Calculated properties

clean α-Al₂O₃(0001) slab, surface Al atom (bonded to 3 O, and to Se of the adsorbate; 0.6 Å above the adsorbate-free surface's top heavy atom) beside reacted H2Se (split into HSe (on Al) and H (on O)), adsorbed at an areal density of 0.73/nm²
functional: HSE06 ΔSCF on r2SCAN+rVV10 geometries
remark: its lab check passed, but had no case like this; its calibration, in a metal, may not carry over; other products may be lower
E_B(Al 2p3/2) (adsorbate-free surface E_vac = 0, calibrated to one experimental line): 78.30 eV